DFT results

compound  system  functional  average QTAIM charge of the O atoms directly bonded to it before the impulse [e]
fluorinated (001) surface of monoclinic HfO2 with 7.6 bridging F per nm²  recoil ejection of HfF2 from the surface, collective kick of the HfF2 unit (shared ligands in) along the surface normal, outward, 4 Hf–O and 2 F–Hf bonds to the surface, Hf at −1.13 Å relative to the highest atom, 1.06 nm² cell, 0 K  r2SCAN  -1.28